Crystal & Symmetry & System & Theory & Remark & Principal component of A(¹⁷O) with the smallest absolute value [MHz] & ¹⁷O principal hyperfine coupling constant (middle by magnitude) [MHz] & Largest-magnitude principal value of the ¹⁷O hyperfine tensor [MHz] & Core-polarization contribution to the ¹⁷O isotropic hyperfine coupling constant [MHz] \\
\hline
monoclinic HfO$_2$ & P2$_1$/c, monoclinic & Mn on the Hf site, charge +2, spin 5/2, about C1 symmetry, nucleus: O with 1 Mn at 1.83 Å and 2 Hf at 2.12 to 2.17 Å, 1.83 Å from the atom with the most spin & hybrid DFT (HSE06) & - & -1.92 & 5.82 & -10.1 & 2.45 \\
α-quartz SiO2 & P3221 & P on Si's site next to interstitial O, charge 0, spin 1/2, about C2 symmetry, nucleus: O with 1 P at 1.57 Å, part of the defect and with the most spin & hybrid DFT (HSE06) & - & 87.4 & 90.7 & -294 & 109 \\
monoclinic ZrO2 & P21/c & interstitial O, charge +1, spin 1/2, about C1 symmetry, nucleus: O with 1 O at 1.36 Å and 3 Zr at 2.20 to 2.38 Å, 1.36 Å from the atom with the most spin & hybrid DFT (HSE06) & this charge is never the stable one & 11.4 & 17.2 & -89.6 & 26.1 \\
sapphire (Al$_2$O$_3$) & - & La on the Al site, charge +1, spin 1/2, about C1 symmetry, nucleus: O with 4 Al at 1.88 to 2.22 Å and 1 O at 2.08 Å, with the most spin & hybrid DFT (HSE06) & - & 22.9 & 23.1 & -227 & 70.3 \\
InGaZnO$_4$ (indium gallium zinc oxide) & P2/m, monoclinic & Ag on the Ga site, Ga and Zn ordered in rows, charge -1, spin 1/2, about Cs symmetry, nucleus: O with 2 Zn at 1.91 Å, 1 Ga at 1.96 Å and 1 Ag at 2.23 Å, 2.23 Å from the atom with the most spin & hybrid DFT (HSE06) & - & -12.0 & -12.1 & -46.6 & 9.27 \\
rutile SnO$_2$ & - & N on the O site, charge +3, spin 1, about C1 symmetry, nucleus: O with 3 Sn at 2.06 to 2.15 Å, 2.7 Å from the atom with the most spin & hybrid DFT (HSE06) & this charge is never the stable one & -4.20 & -4.55 & -17.6 & 3.62 \\
anatase (TiO$_2$) & - & N-H pair (N$_{O}$–H$_{i}$), charge +1, spin 1/2, about Cs symmetry, nucleus: O with 3 Ti at 1.92 to 2.05 Å, 2.55 Å from the atom with the most spin, mean of 2 alike & hybrid DFT (HSE06) & this charge is never the stable one & -5.47 & -5.95 & -32.4 & 7.45 \\
4H-SiC & P63mc & N on C's site next to O on C's site, 4H polytype, charge 0, spin 1/2, on the hexagonal site of C and the quasi-cubic site of C, about Cs symmetry, nucleus: O with 2 Si at 1.66 Å, part of the defect, 2.4 Å from the atom with the most spin & hybrid DFT (HSE06) & this charge is never the stable one & -47.4 & -47.9 & -83.5 & 8.66 \\